1. FeAu4 (I4/mmm): DFT-PBEsol formation enthalpy 0.06 eV per atom
2. BaRuZnP(100) surface (P4/nmm), 7.9-Å-thick slab: DFT-PBEsol electron work function 2.89 eV
3. SrPb$_2$Te$_2$Se (C2/m): vdW-DF3-opt2 (remark: doubtful: it includes the strain energy of another functional's geometry) formation enthalpy -0.92 eV per atom
4. LaZrCu(001) surface (Cmcm), 12.3-Å-thick slab: DFT-HSE06 computed E$_g$ 0.00 eV
5. GaB$_2$As$_2$Sb(100) surface (Imm2), 5.3-Å-thick slab: DFT-HSE06 ionization potential 5.13 eV
6. Nb$_4$Co$_2$Ag (Cmmm): DFT-PBEsol longitudinal wave velocity of the polycrystalline aggregate 6.046 km s⁻¹, transverse sound velocity v$_t$ of the polycrystalline aggregate 3.261 km s⁻¹, θ$_D$ from the mean sound velocity 438.2 K
7. TlNiGaF$_6$ (P312): DFT-HSE06 formation enthalpy -2.51 eV per atom
8. Ga$_5$AlN$_3$As$_3$ (P31m): PET-MAD-S 1.6 (machine-learned potential) formation enthalpy -0.26 eV per atom